Compound  Functional  Remark  Zero-point correction to the energy relative to the free gas (at the transition state for passing through) [eV]
one N2 molecule on free-standing graphene with a divacancy  r2SCAN+rVV10  bonds of the sheet break open; the gas bonds to the opening on its way, and may stay there; the molecule splits and forms again on the way; the molecule can also react with the sheet  0.031